compound & symmetry & system & method & remark & calculated energy band gap [eV] \\
\hline
Zr2AgAl & P4/mmm & +1% uniaxial strain along [110] & HSE06 & - & 0.0 \\
BeZn$_{2}$CdSeTe$_{3}$ & Pm, No. 6 & under 2 GPa & HSE06 & - & 1.8 \\
Li2NaTaS4 & P-42m & +4.5% biaxial strain in the (001) plane, other dimensions held & evGW@r2SCAN & - & 6.7 \\
InGa2AlPN3 & Pmm2 & - & HISS & - & 0.8 \\
In4PAsSb2 & I-42m & - & r²SCAN & - & 0.0 \\
MoVTe$_{4}$ & P$\bar{6}$m2, No. 187 & uniaxially strained by -4.5% along [1$\bar{1}$00] & rVV10 & - & 0.0 \\
Heusler TiFe$_{2}$Ge & - & - & PBEsol & doubtful: the gap is so narrow that the bands may be crossed or inverted & 0.1 \\
CdHgZn$_{2}$Se$_{4}$ & P$\bar{4}$2m, No. 111 & sheared by +1.5% between the [110] and [001] axes & HSE06 & - & 1.3 \\
SrMgPdGe$_{2}$ & I$\bar{4}$m2, No. 119 & - & r2SCAN+SOC & - & 0.0 \\
LiScPb$_{2}$O$_{6}$ & R3, No. 146 & under uniaxial strain of +1.6% in the [11$\bar{2}$0] direction, other dimensions fixed & r²SCAN & - & 1.5 \\
Sc2O2ClBr & P4mm & - & HSE06 & - & 5.0 \\
calcium perrhenate & P$\bar{3}$m1, No. 164 & - & LDA+U & doubtful: it relaxed to a cell whose proportions differ from the given one's by over 8% & 3.6 \\